{"compound": "substitutional P on the Si sublattice with added H, near the interface of HfO₂/SiO₂ on Si₀.₇₅Ge₀.₂₅(001) with the in-plane lattice constant of Si", "system": "distance into Si₀.₇₅Ge₀.₂₅ from interface 1: 7.3 Å (upper (001) face of Si₀.₇₅Ge₀.₂₅, SiO₂ overlayer)", "method": "HSE06", "remark": "one site in one model; the passivant doesn't stay bonded at the defect; its depth differs with its charge; not checked against measurements", "ΔE(passivation) with H₂ molecules as the source or sink of atoms, for ε_F at midgap in Si₀.₇₅Ge₀.₂₅ (negative values exothermic) [eV]": 1.13}
{"compound": "Si-site P near the boundary between SiO₂ and polar-face 4H-SiC", "system": "interface 1 (SiO₂ on the silicon face, (0001), of 4H-SiC), 0.8 Å into the 4H-SiC", "method": "HISS", "remark": "one site in one model; the same calculation in HSE06 missed its lab check", "+1/-1 trap level above the valence band edge of 4H-SiC [eV]": 3.23}
{"compound": "clean, 2×1-reconstructed (001) face of silicon", "system": "band of the Sn-H stretch of SnH bonded to three Si (one mode per cell) at the reacting site after the step GeH4(g) → GeH3* + H* (at the two atoms of one dimer (bare Si and bare Sn)), cell area 2.4 nm²", "method": "r2SCAN+rVV10", "remark": "the product may have lower forms", "avg. bond length (stretching bonds) [angstrom]": 1.715, "Cartesian interatomic force constant along the bond [eV/Å²]": 12.4}
{"compound": "NiSi", "space_group": "Pnma", "system": "Ir migration by the vacancy mechanism, starting from Ir on Si's site and a vacancy of Si, whose lowest pair has Ir moved to Ni's site, axes b < a < c", "method": "optB86b-vdW on r2SCAN geometries", "remark": "not checked against measurements; activation energies built on it missed their lab check", "migration energy along [010] [eV]": 1.49, "upper limit of the migration energy within the (100) plane [eV]": 1.72, "upper limit on the migration energy for diffusion in all three dimensions [eV]": 1.97, "highest transition-state energy among the impurity hops, referenced to the ground-state impurity–vacancy complex [eV]": 1.41}
{"compound": "NbSi₂", "space_group": "P6₂22", "system": "vacancy-mediated migration of Re, substitutional on the Nb site, paired with V_Nb", "method": "RPBE on r2SCAN geometries", "remark": "not checked against measurements", "vacancy–solute binding energy, positive for attraction [eV]": 0.34}
{"compound": "bare Ta(110)", "system": "surface Ta atom (bonded to 10 Ta, and to 2 C and 2 O of the adsorbate; level with the adsorbate-free surface's top heavy atom; one of 2 alike) beside the adsorbed product of the step W(CO)5* → W(CO)4* + CO* (earlier: W(CO)6 dissociates at its bond to CO), coverage 0.81 per nm²", "method": "RPBE ΔSCF on r2SCAN+rVV10 geometries", "remark": "its lab check passed, but had no case like this; the product may have lower forms", "BE(Ta 4f7/2) relative to the Fermi edge with single-line experimental calibration [eV]": 22.30, "Ta 4f7/2 binding energy shift relative to the substrate peak [eV]": 0.73}
{"compound": "a-W₄₈Si₁₂C₄₀", "system": "generated by melt quenching", "method": "PBEsol", "remark": "some light atoms bonded to each other; a learned potential made the glass", "mass density [g/cc]": 13.3}
{"compound": "amorphous In-Zn oxide (In:Zn = 5:1)", "system": "O atom (bonded to 3 In at 2.13 to 2.15 Å), defect-free, quenched sample 7", "method": "r2SCAN with semicore states", "remark": "such values missed their lab check; a learned potential made the glass; the sign means little, as η is near 1", "¹⁷O quadrupole coupling constant (C_Q) [MHz]": 2.64}
{"compound": "near-interface Si-O bond in nitrided SiO₂ on Si(001)", "system": "0.9 Å into the amorphous SiO2 from interface 1, total charge 0, reaction: among the atoms of Si-O + H2O, a step that breaks O-H and forms Si-O and O-H", "method": "RPBE", "remark": "one path at one site in one model; not checked against measurements", "final-state energy on the reaction path, measured from the unreacted neutral site and isolated H₂O [eV]": 2.00}
{"compound": "polar orthorhombic (Pca21) Hf0.5Zr0.5O2 with Ce on 6.25% of the cation sites", "system": "(001) film at +3% biaxial strain, one quasi-random Hf15Zr15Ce2O64 cell, uniform polarization reversal with the polar and spacer layers swapping roles", "method": "r2SCAN+rVV10", "remark": "not checked against measurements", "ΔE between final and initial polarization states, E_final − E_initial, with dopants kept on their original sites [meV per formula unit]": -0.2, "P_sp (half the switching charge along c) [μC/cm2]": 38.5}
{"compound": "second transition state of Si-O bond rupture in Si(OSiH₃)₃-OSiH₃, modelling SiO₂, by OH⁻(aq) with N(CH₃)₄⁺(aq)", "system": "3 further explicit waters, etchant at 1 mol/L, its parts already together, associative path; at this point: Si-O breaks", "method": "B3LYP-D4/C-PCM", "d(Si–O) for the bond to the leaving group [angstrom]": 2.383, "imag. freq. (abs. value) [cm-1]": 158}
{"compound": "monoclinic HfO2", "space_group": "P21/c", "system": "Ba on Hf's site next to interstitial Cu, charge 0, spin 1/2, about C1 symmetry, nucleus: O with 1 Cu at 1.93 Å and 3 Hf at 2.11 to 2.22 Å, 1.93 Å from the atom with the most spin", "method": "DD-PBE0 on HSE06 geometries", "isotropic hyperfine parameter a for ¹⁷O [MHz]": -39.9, "electron–nuclear dipolar coupling constant T for ¹⁷O (A∥ = A_iso + 2T) [MHz]": -17.1, "electric quadrupole interaction constant eQV_zz/h of O-17 [MHz]": -3.24, "Voronoi spin population of the atom [electrons]": 0.095}
{"compound": "Si-Ge bond breaking by HF(aq) plus H₃O⁺(aq) in SiGe modeled as a SiH₃-GeH₃ cluster", "system": "explicit solvation by 3 extra waters, 1 molar etchant in preassociated form, direct channel, not via an adduct", "method": "PBE0-D3(BJ)/SMD//B3LYP-D4", "remark": "this method missed its lab check", "ΔG_RC relative to isolated reactants (T = 25 °C) [kJ mol⁻¹]": 26.8, "free-energy barrier from the separated reactants at 25 °C for forming Si–F and breaking Si–Ge with 3 H transfers [kJ mol⁻¹]": 121.5, "ΔG of the product complex vs. separated reactants (25 °C) [kJ mol⁻¹]": -33.2}
{"compound": "4H-CSi", "system": "Zn dopant on a Si site (Zn_Si), 4H, hexagonal Si site, charge state -1, 1 unpaired electron", "method": "r2SCAN + T-matrix", "remark": "not checked against measurements; the defect's scattering is probably a little low; a charged defect's resonance can depend on the cell's size; leaves out scattering by the defect's spin or reorientation; rough, as its electronic state depends on the k-points", "lowest phonon scattering resonance frequency (sharp or broad) from phase-shift analysis [THz]": 4.9}
{"compound": "the reaction Ru(CH3)Cp(CO)2* → Ru(CH3)Cp(CO)* + CO* on Ru(0001) precovered with 6.3 CH3 per nm²", "system": "1.59 nm² cell", "method": "RPBE//rev-vdW-DF2", "remark": "the layer rearranges into a higher form than its reference, and a lower one may exist; the search may have missed a lower arrangement of the layer; any barrier to entering the layer is left out", "saddle-point energy with respect to the gaseous reactant [eV]": 1.96}
{"compound": "clean GaN(101̄0) slab", "system": "O atom (bonded to N, and to Ga of the surface) of intact adsorbed N2O, adsorbate coverage of 1.01 per nm²", "method": "r2SCAN ΔSCF on r2SCAN+rVV10 geometries", "remark": "its lab check passed, but had no case like this", "binding energy E_b of the oxygen 1s level with respect to the vacuum level of the surface without adsorbates (calibrated to one measured line) [eV]": 536.40}